First-principles data

low-density amorphous structure of InGaZnO₄ at 5.53 grams per cubic centimetre, O atom (neighbours Ga at 1.85 Å (which has 4 O), Ga at 1.87 Å (4 O), Zn at 1.96 Å (4 O)), non-defective cell, melt-quench realization 4, spectrum broadened by 1 eV, photon energies calibrated using the experimental ZnO peak / LAK with a full core hole on r²SCAN geometries (remark: not checked against measurements; a learned potential made the glass) / O K-edge σ_abs at peak 1 of 2: 1.04 Mb / absolute height of the 2nd of 2 peaks in the oxygen K-edge absorption spectrum: 0.59 Mb